Ta2AlC(0001) [P6_3/mmc]/SnSe(111) [Cmcm] interface by r2SCAN+rVV10 with HSE06 band edges (remark: this method failed a lab check: a barrier's change between two metals on one substrate) → Schottky barrier to the conduction band 0.48 eV, Schottky barrier to the valence band 0.01 eV
NiAl/GaAs junction with (001) orientation on both sides by hybrid DFT (HSE06) (remark: an idealized interface; the same calculation in r2SCAN failed its lab check on Si and Ge) → Schottky barrier height for electrons 0.73 eV, Φ_Bp 0.62 eV
CaAg(010) [Cmcm]/NdHg(111) [Pm-3m] junction by r2SCAN+rVV10 → ideal work of separation 1.51 J/m2, minimum interfacial distance 2.83 Å, Φ(CaAg) − Φ(NdHg) -0.93 eV
TiNi2Ga on AlN(0001) by r2SCAN with HSE06 band edges (remark: this method failed its lab check) → Schottky barrier to the conduction band 2.46 eV, Schottky barrier to the valence band 3.14 eV
NbAu2/6H-SiC(0001) contact by r2SCAN with HSE06 band edges (remark: this method failed its lab check) → Schottky barrier to the conduction band 1.22 eV, Schottky barrier to the valence band 1.69 eV
amorphous Ta0.8Mg0.2O2.2 on GaN by r2SCAN with hybrid band edges (remark: a learned potential made the glass) → valence-edge offset (barrier for holes from GaN into Ta0.8Mg0.2O2.2) 1.247 eV
TiAl(101) on top of ZrO2(110) (polar orthorhombic hafnia structure) by r2SCAN+rVV10 with HSE06 band edges → Schottky barrier to the conduction band 1.38 eV
α-FeSi2/Si(100) contact, with As segregation by r2SCAN with HSE06 band edges (remark: this method failed its lab check) → Schottky barrier to the conduction band 0.49 eV, Schottky barrier to the valence band 0.63 eV